First-principles data

According to hybrid DFT (HSE06), vanadium (V, which isn't a vacancy) on Si's site in ZrSiO4 (I41/amd) (remark: less sure for a partly filled d or f shell; a charge may not be stable; the carriers may be the host's own; the host's gap may be too narrow; this method missed its lab check) has a transition level above valence band (-1/-2) of 6.29 eV and a transition level below conduction band (-1/-2) of 0.17 eV. According to hybrid DFT (HSE06), Y on Al's site next to Zn on Al's site in α-Al2O3 (R-3c) (in its lowest form at each charge) (remark: its two charges lie on unlike sites or axes; not checked against measurements) has a transition level above valence band (0/-1) of 1.27 eV, a pressure coefficient of the transition level's height above the valence band (0/-1) of 10 meV/GPa and a pressure coefficient of the transition level's depth below the conduction band (0/-1) of 41 meV/GPa. At the hybrid DFT (HSE06) level, a Fe_Ti center in rhombohedral barium titanate (remark: less sure for a partly filled d or f shell; a charge may not be stable; the host's gap is unsure; this method missed its lab check) shows a transition level above valence band (+2/+1) of 0.62 eV and a transition level below conduction band (+2/+1) of 3.54 eV. At the HISS level, Al on Si's site next to interstitial F in 4H-SiC (P63mc) (on the hexagonal site of Si, net spin 1 μB at charge -1 and 0 μB at charge -2) (remark: one charge is never the lowest (negative U); the pair isn't bound at some charges; this method missed its lab check) shows a transition level above valence band (-1/-2) of 1.43 eV and a transition level below conduction band (-1/-2) of 2.25 eV. At the G0W0 from r²SCAN + r²SCAN relaxation energies level, Zr on Al's site in MgAl2O4 spinel (Fd-3m) (remark: less sure for a partly filled d or f shell; the host's gap may be too narrow; not converged with the cell's size; not checked against measurements) shows a transition level above valence band (+1/0) of 6.55 eV. According to DFT (r2SCAN), Si_N–Mg_Si in β-silicon nitride (3-fold Si-coordinated N site, mean distance 1.73 Å, total magnetic moment 1 μB for q = 0 and 0 μB for q = -1, metastable configuration for q = -1) (remark: this method missed its lab check) has a transition level above valence band (0/-1) of 3.37 eV and a transition level below conduction band (0/-1) of 1.62 eV. At the HISS level, Bi_Si–Bi_Si in Si (silicon) (net spin moment: 0 μB for charge +2, 1 μB for charge +1) (remark: one charge is never the lowest (negative U); the pair isn't bound at some charges; this method missed its lab check) shows a transition level above valence band (+2/+1) of 1.08 eV and a transition level below conduction band (+2/+1) of 0.34 eV. According to hybrid DFT (HSE06), a Ti_Mg center in MgO (magnesium oxide) (net spin moment: 1 μB for charge +1, 2 μB for charge 0) has a transition level above valence band (+1/0) of 4.95 eV and a transition level below conduction band (+1/0) of 1.59 eV. According to HSEsol, Y_Al–Mg_Al in AlN (aluminum nitride) (lowest-energy configuration for each charge state) (remark: not checked against measurements) has a transition level above valence band (0/-1) of 0.93 eV, a pressure coefficient of the transition level's height above the valence band (0/-1) of 6 meV/GPa and a pressure coefficient of the transition level's depth below the conduction band (0/-1) of 37 meV/GPa. At the r²SCAN with HSE06 band edges level, a Co_i center in HfZrO4 (HZO) (P2_1) (ordered alloy) (remark: a lower state may be missing; less sure for a partly filled d or f shell; the host's gap may be too narrow) shows a transition level above valence band (+3/+2) of 1.89 eV, a transition level below conduction band (+3/+2) of 3.81 eV, a transition level above valence band (+2/+1) of 2.65 eV, a transition level below conduction band (+2/+1) of 3.06 eV, a transition level above valence band (+1/0) of 3.92 eV and a transition level below conduction band (+1/0) of 1.78 eV. When GaP (F-43m) is measured, the defect level above the valence band is 1 eV (for Ti, donor, substitutional, DLTS and DLOS) and the defect level above the valence band is 1 eV (for Ti, donor). At the DFT (r2SCAN) level, a Ti_Ga center in GaP (gallium phosphide) (net spin moment: 0 μB for charge +1, 1 μB for charge 0) (remark: this method missed its lab check) shows a transition level above valence band (+1/0) of 0.57 eV and a transition level below conduction band (+1/0) of 1.28 eV. At the hybrid DFT (HSE06) level, V_Ga–Zn_Ga in GaAs (gallium arsenide) (net spin moment: 1 μB for charge -1, 0 μB for charge -2) (remark: the same atoms are lower as another defect; the spin is unsure; the pair isn't bound at some charges) shows a transition level above valence band (-1/-2) of 0.51 eV and a transition level below conduction band (-1/-2) of 0.84 eV. At the r²SCAN with HSE06 band edges level, Ce on Al's site in InAl7N8 (Cm) (an ordered alloy, on the 2a site with 4 N neighbours at a mean 1.91 Å) (remark: less sure for a partly filled d or f shell; the host's gap may be too narrow; not checked against measurements) shows a transition level above valence band (+1/0) of 2.60 eV and a transition level below conduction band (+1/0) of 1.93 eV. According to DD-r²SCAN, Mg on Hf's site next to W on Hf's site in monoclinic HfO2 (P21/c) (in its lowest form at each charge) (remark: not checked against measurements) has a transition level above valence band (-1/-2) of 4.35 eV, a pressure coefficient of the transition level's height above the valence band (-1/-2) of 25 meV/GPa and a pressure coefficient of the transition level's depth below the conduction band (-1/-2) of -17 meV/GPa. At the DFT (r2SCAN) level, Li on Ga's site next to Mg on Ga's site in wurtzite GaN (P63mc) (net spin 1 μB at charge 0 and 2 μB at charge -1, in a metastable form at charge -1) (remark: the spin is unsure; this method missed its lab check) shows a transition level above valence band (0/-1) of 2.09 eV and a transition level below conduction band (0/-1) of 0.27 eV. At the DD-RSH-CAM level, interstitial Pd in MgZnSe2 (P-4m2) (an ordered alloy) (remark: a lower state may be missing; less sure for a partly filled d or f shell; this method missed its lab check) shows a transition level above valence band (+2/+1) of 0.40 eV, a transition level below conduction band (+2/+1) of 3.35 eV, a transition level above valence band (+1/0) of 1.40 eV and a transition level below conduction band (+1/0) of 2.35 eV. According to hybrid DFT (HSE06), NO on Te's site in free-standing monolayer 2H-MoTe2 (remark: a charge is only barely stable; such values missed their lab check) has a transition level above valence band (+1/0) of 0.12 eV, a transition level below conduction band (+1/0) of 1.45 eV and a transition level relative to the vacuum level (+1/0) of -5.10 eV. At the hybrid DFT (HSE06) level, K on Al's site in GaAl7N8 (Cm) (an ordered alloy, on the 2a site with 4 N neighbours at a mean 1.90 Å) (remark: the host's gap may be too narrow) shows a transition level above valence band (+2/+1) of 0.49 eV, a transition level below conduction band (+2/+1) of 4.74 eV, a transition level above valence band (+1/0) of 0.97 eV and a transition level below conduction band (+1/0) of 4.26 eV. At the DFT (r2SCAN) level, Mn on Y's site in cubic Y2O3 (Ia-3) (on the Y site with 6 O neighbours at a mean 2.28 Å, net spin 3 μB at charge +1 and 4 μB at charge 0) (remark: this method missed its lab check) shows a transition level above valence band (+1/0) of 1.80 eV and a transition level below conduction band (+1/0) of 2.87 eV. At the G0W0 from r²SCAN + r²SCAN relaxation energies level, a Bi_Be center in wurtzite beryllium oxide (remark: spin-orbit coupling matters here, and is left out; an unsure finite-size correction; the host's gap may be too narrow; not converged with the cell's size; not checked against measurements) shows a transition level above valence band (+3/+2) of 1.65 eV, a transition level above valence band (+2/+1) of 2.63 eV and a transition level above valence band (-2/-3) of 8.81 eV. At the DD-r²SCAN level, C_Si–Al_Si in α-quartz silica (P3_221) (lowest-energy configuration for each charge state) (remark: not checked against measurements) shows a transition level above valence band (0/-1) of 3.89 eV, a pressure coefficient of the transition level's height above the valence band (0/-1) of -114 meV/GPa and a pressure coefficient of the transition level's depth below the conduction band (0/-1) of 243 meV/GPa. According to HSE06 + a hydrogenic model with r²SCAN's band mass, interstitial K in zinc-blende CdTe (F-43m) (remark: a lower state may be missing; spin-orbit coupling matters here, and is left out; this method missed its lab check) has a transition level above valence band (+1/0) of 1.56 eV and a transition level below conduction band (+1/0) of 0.01 eV. At the r²SCAN with HSE06 band edges level, Pb on Al's site in rhombohedral LaAlO3 (R-3c) (remark: spin-orbit coupling matters here, and is left out; r2SCAN misplaces the host's 4f levels; the host's gap may be too narrow; this method missed its lab check) shows a transition level above valence band (+1/-1) of 3.91 eV and a transition level below conduction band (+1/-1) of 1.41 eV. According to hybrid DFT (HSE06), a Pd_Zn center in sphalerite (zinc sulfide) (remark: less sure for a partly filled d or f shell; the host's gap may be too narrow) has a transition level above valence band (+1/0) of 0.48 eV, a transition level below conduction band (+1/0) of 2.90 eV, a transition level above valence band (0/-1) of 1.65 eV and a transition level below conduction band (0/-1) of 1.72 eV. According to DD-RSH-CAM, an Ag_Al center in gallium aluminum arsenide (Ga7AlAs8) (F-43m) (ordered alloy) (remark: spin-orbit coupling matters here, and is left out; may be too deep; less sure for a partly filled d or f shell; a charge may not be stable; a less sure level) has a transition level above valence band (0/-1) of 0.55 eV, a transition level below conduction band (0/-1) of 1.15 eV, a transition level above valence band (-1/-2) of 0.77 eV and a transition level below conduction band (-1/-2) of 0.94 eV. According to DD-RSH-CAM, a P_i center in magnesium cadmium telluride (Mg3CdTe4) (P-43m) (ordered alloy) (remark: a lower state may be missing; spin-orbit coupling matters here, and is left out; a charge may not be stable; this method missed its lab check) has a transition level above valence band (+1/0) of 1.58 eV, a transition level below conduction band (+1/0) of 1.77 eV, a transition level above valence band (0/-1) of 1.61 eV and a transition level below conduction band (0/-1) of 1.75 eV. At the HISS level, F_i–Si_Ga in InGaZnO4 (IGZO) (P2/m) (ordered-cation model, N↑ − N↓ equivalent to 1 μB at q = +1 and 0 μB at q = 0, q = 0 not in its lowest-energy configuration but a metastable one) (remark: the same atoms are lower as another defect; this method missed its lab check) shows a transition level above valence band (+1/0) of 1.25 eV and a transition level below conduction band (+1/0) of 2.80 eV. According to DFT (r2SCAN), V_O–In_Zn in ZnO (zinc oxide) (net spin moment: 0 μB for charge +3, 1 μB for charge +2, metastable defect configuration for charge +2) (remark: one charge is never the lowest (negative U); the pair isn't bound at some charges; one charge would lose its carrier to a band; this method missed its lab check) has a transition level above valence band (+3/+2) of -0.01 eV and a transition level below conduction band (+3/+2) of 1.27 eV. At the DFT (r2SCAN) level, Al on C's site next to Ge on C's site in C (Fd-3m) (in its lowest form at each charge) (remark: the pair may not be bound) shows a transition level above valence band (+1/0) of 2.03 eV, a pressure coefficient of the transition level's height above the valence band (+1/0) of 11 meV/GPa and a pressure coefficient of the transition level's depth below the conduction band (+1/0) of -6 meV/GPa. At the DD-RSH-CAM + a hydrogenic model with r²SCAN's band mass level, an Er_Zn center in ZnSe (zinc selenide) (remark: this method missed its lab check; 4f levels left out) shows a transition level above valence band (+1/0) of 3.06 eV and a transition level below conduction band (+1/0) of 0.02 eV. According to hybrid DFT (HSE06), H_i–V_Ga in monoclinic gallium oxide (4-fold O-coordinated Ga site, mean distance 1.84 Å, total magnetic moment 1 μB for q = +1 and 2 μB for q = 0, metastable configuration for q = +1) (remark: may be a broken-symmetry spin state; one charge is never the lowest (negative U); the spin is unsure) has a transition level above valence band (+1/0) of 0.94 eV and a transition level below conduction band (+1/0) of 3.26 eV. At the hybrid DFT (HSE06) level, a Sn_S center in stibnite (antimony trisulfide) (4c Wyckoff site, 3 Sb neighbors, mean distance 2.75 Å) (remark: a charge may not be stable; an unsure finite-size correction) shows a transition level above valence band (+6/+4) of 0.17 eV and a transition level below conduction band (+6/+4) of 1.67 eV.